First-principles data

Calculations on Nb12Al4SiC6P (P-6) with DFT-r2SCAN yield a density ρ of 6.56 g cm⁻³, a formation energy ΔEcp relative to the most competing phases of 82 meV/atom, a cohesive energy (E_coh) of 6.66 eV/atom and an electronic DOS g(EF) of 0.31 per eV per atom.
With r2SCAN+rVV10, we obtain for Ag2MgSnSe4 (I-4) a density ρ of 5.19 g cm⁻³, a formation energy ΔEcp relative to the most competing phases of 19 meV/atom and a cohesive energy (E_coh) of 3.37 eV/atom.
Calculations on Ba2LuH3O2 (Cccm, no. 66) with DFT-r2SCAN yield a density ρ of 6.07 g cm⁻³ and a cohesive energy (E_coh) of 4.54 eV/atom.
With DFT-r2SCAN, we obtain for CmTi2O6 (C2/m, no. 12) a density ρ of 6.52 g cm⁻³, a formation energy ΔEcp relative to the most competing phases of 48 meV/atom and a cohesive energy (E_coh) of 6.57 eV/atom.
With DFT-HSE06, we obtain for BiMn3(IO3)(SeO3)7 (P1, no. 1) a density ρ of 4.17 g cm⁻³ and a formation energy ΔEcp relative to the most competing phases of 49 meV/atom.
Calculations on Ti6Ru2C5 (R-3m, no. 166) with DFT-r2SCAN yield a density ρ of 6.24 g cm⁻³, a formation energy ΔEcp relative to the most competing phases of 117 meV/atom, a cohesive energy (E_coh) of 6.83 eV/atom and an electronic DOS g(EF) of 0.34 per eV per atom.
Calculations on Pb2Sc7N6 (P6_3/mmc, no. 194) with r2SCAN+rVV10 yield a density ρ of 6.35 g cm⁻³, a formation energy ΔEcp relative to the most competing phases of 60 meV/atom, a cohesive energy (E_coh) of 6.12 eV/atom and an electronic DOS g(EF) of 0.22 per eV per atom.
Calculations on Ba6CaNi2W3O18 (P-3m1, no. 164) with DFT-r2SCAN yield a density ρ of 7.14 g cm⁻³, a formation energy ΔEcp relative to the most competing phases of 18 meV/atom and a cohesive energy (E_coh) of 6.04 eV/atom.
With r2SCAN+rVV10, we obtain for In4ZrSe2S6 (R3m, no. 160) a density ρ of 4.75 g cm⁻³, a formation energy ΔEcp relative to the most competing phases of 35 meV/atom and a cohesive energy (E_coh) of 4.06 eV/atom.
With DFT-r2SCAN, we obtain for Th5Ag2Bi (I4/mcm, no. 140) a density ρ of 11.19 g cm⁻³, a formation energy ΔEcp relative to the most competing phases of 114 meV/atom, a cohesive energy (E_coh) of 4.86 eV/atom and an electronic DOS g(EF) of 1.24 per eV per atom.
Calculations on Ni2Ge (C2/m, no. 12) with DFT-r2SCAN yield a density ρ of 8.91 g cm⁻³, a cohesive energy (E_coh) of 4.59 eV/atom and an electronic DOS g(EF) of 0.672 per eV per atom.
Calculations on NaLi2Ni2O4 (C2/m, no. 12) with DFT-r2SCAN yield a density ρ of 3.90 g cm⁻³, a formation energy ΔEcp relative to the most competing phases of 20 meV/atom, a cohesive energy (E_coh) of 4.30 eV/atom and an electronic DOS g(EF) of 0.25 per eV per atom.
Calculations on Ir4Zn (I4/m) with DFT-r2SCAN yield a density ρ of 19.73 g cm⁻³, a formation energy ΔEcp relative to the most competing phases of 29 meV/atom, a cohesive energy (E_coh) of 6.06 eV/atom and an electronic DOS g(EF) of 0.49 per eV per atom.
With DFT-r2SCAN, we obtain for FeCo11 (P-62m, no. 189) a density ρ of 9.08 g cm⁻³, a formation energy ΔEcp relative to the most competing phases of 74 meV/atom, a cohesive energy (E_coh) of 4.68 eV/atom and an electronic DOS g(EF) of 0.77 per eV per atom.
With r2SCAN+rVV10, we obtain for marcasite-type CoSe2 a density ρ of 6.99 g cm⁻³, a formation energy ΔEcp relative to the most competing phases of -46 meV/atom, a cohesive energy (E_coh) of 3.83 eV/atom and an electronic DOS g(EF) of 0.29 per eV per atom. Experiment gives CoSe2 (Pnnm) a density of 7.23 g/cm³ (marcasite, from X-ray cell).
With DFT-r2SCAN, we obtain for Hf4Ag2AlN2 (P63/mmc) a density ρ of 11.28 g cm⁻³, a formation energy ΔEcp relative to the most competing phases of 93 meV/atom, a cohesive energy (E_coh) of 5.85 eV/atom and an electronic DOS g(EF) of 0.60 per eV per atom.
Calculations on HgZn3Te4 (Pm) with r2SCAN+rVV10 yield a density ρ of 6.35 g cm⁻³, a formation energy ΔEcp relative to the most competing phases of 16 meV/atom and a cohesive energy (E_coh) of 2.40 eV/atom.
Calculations on Mg2Ti2GaB5 (P-3m1, no. 164) with DFT-r2SCAN yield a density ρ of 3.95 g cm⁻³, a formation energy ΔEcp relative to the most competing phases of 42 meV/atom, a cohesive energy (E_coh) of 5.35 eV/atom and an electronic DOS g(EF) of 0.17 per eV per atom.
Calculations on Ca3V12O29(BO3) (P1, no. 1) with DFT-HSE06 yield a density ρ of 3.18 g cm⁻³ and a formation energy ΔEcp relative to the most competing phases of 34 meV/atom.
With r2SCAN+rVV10, we obtain for Cu6PtTe6 (P-31m) a density ρ of 7.95 g cm⁻³, a formation energy ΔEcp relative to the most competing phases of 109 meV/atom, a cohesive energy (E_coh) of 3.58 eV/atom and an electronic DOS g(EF) of 0.42 per eV per atom.
With DFT-r2SCAN, we obtain for Ti6Si8SbSe (Imm2) a density ρ of 4.78 g cm⁻³, a cohesive energy (E_coh) of 5.05 eV/atom and an electronic DOS g(EF) of 0.325 per eV per atom.
With DFT-r2SCAN, we obtain for Ca4Ir6O19 (I23, no. 197) a density ρ of 7.19 g cm⁻³, a formation energy ΔEcp relative to the most competing phases of 36 meV/atom, a cohesive energy (E_coh) of 5.15 eV/atom and an electronic DOS g(EF) of 0.19 per eV per atom.
With DFT-r2SCAN, we obtain for Ba3Ir2O9 (P6_3/mmc, no. 194) a density ρ of 7.45 g cm⁻³, a formation energy ΔEcp relative to the most competing phases of 31 meV/atom and a cohesive energy (E_coh) of 5.16 eV/atom.
Calculations on Al2VO4 (P-4m2, no. 115) with r2SCAN+U yield a density ρ of 4.18 g cm⁻³ and a formation energy ΔEcp relative to the most competing phases of 47 meV/atom.